At the HSE level, GaAlSiO$_{4}$ in R3c, #161 shows a calculated band gap of 4.5 eV.
According to r²SCAN, ErNiZnSi$_{2}$ in Cmmm, #65 (remark: 4f levels left out) has a calculated band gap of 0.0 eV.
At the DD-RSH-CAM level, CaAl$_{2}$O$_{4}$ in P2$_{1}$/m, #11 shows a calculated band gap of 8.8 eV.
According to HSE, Pb2SnC6N3H24I7Br2 in P1 has a calculated band gap of 2.2 eV.
At the r²SCAN level, NaCa$_{3}$Gd$_{4}$Ti$_{3}$Ta$_{4}$NbO$_{28}$ in P1, #1 shows a calculated band gap of 3.0 eV.
At the r²SCAN level, Zr2TiAu4 in I4/mmm shows a calculated band gap of 0.0 eV.
According to DD-RSH-CAM with spin-orbit coupling, CsKSb in Pnma, #62 has a calculated band gap of 1.0 eV.
At the HSE level, Cu$_{4}$CdZnSn$_{2}$S$_{8}$ in P$\bar{4}$2m, #111 shows a calculated band gap of 1.1 eV.
According to r²SCAN, ScSnTe in P4/nmm, #129 has a calculated band gap of 0.0 eV.
According to HSE, Na7BiMg2HgTeO12 in C2 has a calculated band gap of 2.6 eV.
At the r²SCAN level, CdGa$_{4}$ON$_{4}$ in P3m1, #156 (nonmagnetic calculation) shows a calculated band gap of 0.9 eV.
According to HSE, PbInSeI in P21/m has a calculated band gap of 0.7 eV.
At the r²SCAN level, LiTiNbPd in P4/nmm shows a calculated band gap of 0.0 eV.
According to HSE, MgGa$_{2}$SiN$_{4}$ in I$\bar{4}$2m, #121 has a calculated band gap of 4.2 eV.
At the HSE level, Ba$_{6}$Sr$_{3}$Pb$_{3}$Cu$_{6}$Sn$_{6}$Sb$_{2}$S$_{32}$ in R3, #146 shows a calculated band gap of 2.2 eV.
At the r2SCAN+rVV10 level, Zr3Te2I6 in P-3m1 shows a calculated band gap of 0.0 eV.
According to r²SCAN, LiCaLuMg$_{13}$Se$_{15}$S in R3m, #160 has a calculated band gap of 0.1 eV.
According to r²SCAN, Li$_{5}$Ge$_{3}$ in P6$_{3}$/mcm, #193 has a calculated band gap of 0.0 eV.
According to HSE, Ag$_{2}$Be$_{7}$Te$_{8}$ in P$\bar{4}$m2, #115 has a calculated band gap of 1.8 eV.
At the r2SCAN+rVV10 level, Pb$_{3}$Ge$_{10}$Te$_{10}$S$_{3}$ in R3, #146 shows a calculated band gap of 0.8 eV.
According to r2SCANh, delafossite CuCoO$_{2}$ has a calculated band gap of 2.0 eV.
According to DD-r2SCANH with spin-orbit coupling, InGe$_{2}$P in Cm, #8 has a calculated band gap of 1.0 eV.
At the HSE level, Mg$_{2}$TiGeO$_{6}$ in R3, #146 shows a calculated band gap of 5.0 eV.
According to r²SCAN, Co$_{2}$Pt$_{6}$BeSi$_{3}$ in F$\bar{4}$3m, #216 has a calculated band gap of 0.0 eV.
At the r2SCANh level, InAlMoO$_{6}$ in Pbcn, #60 shows a calculated band gap of 3.0 eV.
Measurements on Bi2Ti4O11 (C2/c) find an optical gap of 3.24 eV (monoclinic, powder, UV-Vis diffuse reflectance). According to HSE, α-Bi$_{2}$Ti$_{4}$O$_{11}$ has a calculated band gap of 3.6 eV.
According to DD-r2SCANH with spin-orbit coupling, KYCd$_{2}$Te$_{4}$ in P$\bar{3}$m1, #164 has a calculated band gap of 2.1 eV.
At the HSE level, ordered Sn$_{0.5}$Ge$_{0.5}$Se in R3m, #160 shows a calculated band gap of 0.8 eV.
According to an optimally tuned hybrid with spin-orbit coupling, InAlF4 in Imma has a calculated band gap of 2.7 eV.
According to r²SCAN, ZnSi$_{4}$C$_{4}$ in P$\bar{3}$m1, #164 has a calculated band gap of 0.0 eV.
According to HSE, Os$_{4}$Al$_{4}$Ge$_{3}$ in P$\bar{4}$c2, #116 has a calculated band gap of 1.3 eV.
At the HSE level, (BF$_{3}$)(PF$_{3}$) in P2$_{1}$3, #198 shows a calculated band gap of 7.7 eV.